Calculated properties

Calculations on La5YAu4Cd2 intermetallic (I4mm) with MACE-MPA-0 (machine-learned potential) yield a formation energy per atom of -0.64 eV per atom.
With r2SCAN, we obtain for Ga2AlN2P (Imm2) a formation energy per atom of -0.65 eV per atom.
Calculations on Rb2TiF4Cl2 (C2/m) with SevenNet-0 (machine-learned potential) yield a formation energy per atom of -2.79 eV per atom.
Calculations on Ag2CdI4 (silver cadmium iodide) (P-42m) with PBEsol yield a formation energy per atom of -0.53 eV per atom.
With HSE06, we obtain for Ba4PoTe3 (Pm-3m) a formation energy per atom of -1.99 eV per atom.
With HSE06, we obtain for IrCu3 intermetallic (Pmm2) (remark: doubtful: it includes the strain energy of another functional's geometry) a formation energy per atom of 0.13 eV per atom.
With r2SCAN, we obtain for TiTa2NbC4 (titanium tantalum niobium carbide) (P4/mmm) a formation energy per atom of -0.84 eV per atom.
With PET-OMAD-S (machine-learned potential), we obtain for YScCTe (P-6m2) a formation energy per atom of -0.93 eV per atom.
Calculations on ZrNi2Sb (zirconium nickel antimonide) (P63/mmc) with LDA yield a formation energy per atom of -0.64 eV per atom.
Calculations on ordered Cs0.2Rb0.2Li0.6I (Cm) with BEEF-vdW yield a formation energy per atom of -1.54 eV per atom.
Calculations on Ca2Au2AsSb (P3m1) with r2SCAN yield a formation energy per atom of -0.94 eV per atom.
Calculations on Au2WS4 (gold tungsten sulfide) (I-42m) with LDA yield a formation energy per atom of -0.30 eV per atom.
Calculations on InCu4Sn intermetallic (F-43m) with HSE06 yield a formation energy per atom of -0.03 eV per atom.
Calculations on MgLa2SiO6 (C2/m) with PBEsol yield a formation energy per atom of -3.26 eV per atom.
Calculations on Sr2RuN2 (I4/mmm) with r2SCAN yield a formation energy per atom of -0.65 eV per atom.
Calculations on Ba3CaS4 (P4/mmm) with LDA yield a formation energy per atom of -2.19 eV per atom.
With SOGGA, we obtain for LaRu2Zn3 intermetallic (P6/mmm) a formation energy per atom of -0.13 eV per atom.
With r2SCAN, we obtain for In3AlN3As (Cm) a formation energy per atom of -0.22 eV per atom.
Calculations on YHfGe (yttrium hafnium germanide) (P4/nmm) with PBEsol yield a formation energy per atom of -0.72 eV per atom.
With r2SCAN+SOC, we obtain for PtBr2 (platinum bromide) (P21/c) (remark: doubtful: it includes the strain energy of another functional's geometry) a formation energy per atom of -0.40 eV per atom. Experiment gives PtBr2 (phase not stated) a formation enthalpy of -80 kJ/mol (298 K).
With PBEsol, we obtain for ordered LaP0.25As0.25Sb0.5 (P2/m) a formation energy per atom of -1.38 eV per atom.
With r2SCAN-L, we obtain for Nb6WPt intermetallic (I4/mmm) a formation energy per atom of -0.15 eV per atom.
Calculations on CaMg2La intermetallic (Fm-3m) with HSE06 (remark: doubtful: it includes the strain energy of another functional's geometry) yield a formation energy per atom of -0.14 eV per atom.
Calculations on Hf3N2 (hafnium nitride) (R3m) with r2SCAN yield a formation energy per atom of -1.50 eV per atom.